DFT results

Compound	Symmetry	Theory	Remark	Energy of mixing from LiSeO3F and LiTeO3F in the C2/m structure [meV/atom]
Li$_{2}$TeSeO$_{6}$F$_{2}$	Cm, monoclinic	GGA-PBEsol	doubtful: it includes the strain energy of another functional's geometry	3.592